ReMoS3Se (P2/m, monoclinic), 2D sheet, 1L by rev-vdW-DF2 → D(E) averaged from about 0.2 eV below to about 0.2 eV above E_F 0.527 states/eV per atom
La8Al2Ge (C2/m), (010) surface, 7.8 Å film by HSEsol → D(E) averaged from about 0.2 eV below to about 0.2 eV above E_F 0.867 states/eV per atom
Sr2BiF2, (101) film, about 8 Å thick (on the ordered crystal's own axes), with H for the outermost F by MS1 (remark: doubtful) → D(E) averaged from about 0.2 eV below to about 0.2 eV above E_F 0.285 states/eV per atom
(001) V3B3C surface (Cmcm, orthorhombic), 7.4 Å thick layer by r²SCAN+D3(BJ) → D(E) averaged from about 0.2 eV below to about 0.2 eV above E_F 0.510 states/eV per atom
V8Sn intermetallic (I4/mmm, tetragonal), (101) face, 8.6 Å thick layer by DFT-HSE06 → D(E) averaged from about 0.2 eV below to about 0.2 eV above E_F 0.625 states/eV per atom
dysprosium nickel germanide (DyNi2Ge2) (I4/mmm, tetragonal), (100) face, 8.1 Å thick layer by DFT-r2SCAN (remark: doubtful) → D(E) averaged from about 0.2 eV below to about 0.2 eV above E_F 0.950 states/eV per atom
Be2Re (P63/mmc), (10-10) surface, 11.3 Å film by DFT-PBEsol → D(E) averaged from about 0.2 eV below to about 0.2 eV above E_F 0.466 states/eV per atom
hafnium cobalt copper germanide (Hf2CoCuGe2) (P3m1, trigonal), (11-20) face, 8.1 Å thick layer by DFT-r2SCAN → D(E) averaged from about 0.2 eV below to about 0.2 eV above E_F 0.526 states/eV per atom
Zr3RhPd2Al3 intermetallic (P-62m, hexagonal), (10-10) face, 12.4 Å thick layer by r²SCAN+rVV10 → D(E) averaged from about 0.2 eV below to about 0.2 eV above E_F 0.670 states/eV per atom
Nb5Mo4Al (P4/mmm) by r²SCAN-L → D(E) averaged from about 0.2 eV below to about 0.2 eV above E_F 0.568 states/eV per atom
Mg2Sc2Zr (I4/mmm) by OFR2 → D(E) averaged from about 0.2 eV below to about 0.2 eV above E_F 0.866 states/eV per atom
Sc2PdGa3 intermetallic (P63/mmc, hexagonal), (10-10) face, 13.7 Å thick layer by DFT (LDA) → D(E) averaged from about 0.2 eV below to about 0.2 eV above E_F 0.850 states/eV per atom